rigid-ion Morse (force field) run on BaCa3O4 (P63/mmc) (remark: doubtful: the cell and its end members may not have kept one structure) finished: mixing enthalpy with respect to P63/mmc BaO and P63/mmc CaO = 154.3 meV atom⁻¹
WC run on SrRh2Sn2 (I4/mmm) (remark: doubtful: it includes the strain energy of another functional's geometry) finished: E_form = -0.6 eV per atom